First-principles data

With r²SCAN+rVV10, we obtain for a freestanding HfO2 membrane with (010) faces and 6 cation layers, derived from the monoclinic P21/c polymorph (HCl uptake: 1 per 26 Å² per face) (remark: not checked against measurements) a surface stress along the cell's 5.09 Å edge (positive if tensile) of -0.70 N/m, a surface stress perpendicular to the cell's 5.09 Å edge (positive if tensile) of 0.63 N/m and a magnitude of the shear surface stress along the cell's 5.09 Å edge of 2.29 N/m.